Simulation summary

Q: What does HISS give for oxygen vacancy near the a-SiO2/a-InGaZnO4 interface (interface 1, depth 4.2 Å into a-InGaZnO4, CN(Ga) = 1, CN(In) = 2) (remark: one site in one model; a metastable level in HSE06; the glass itself may hold the carrier; not converged with the cell's size; the same calculation in HSE06 missed its lab check)?
A: The thermodynamic charge-state transition energy (+1/0) measured from the valence band top of amorphous InGaZnO4 is 2.68 eV.